{"compound": "Zn3V2O8", "space_group": "R-3m", "method": "DFT (r2SCAN)", "atomic volume [Å^3/atom]": 11}
{"compound": "monoclinic ZnSc5GaAl4O16", "space_group": "No. 12", "method": "DFT (r2SCAN)", "atomic volume [Å^3/atom]": 11}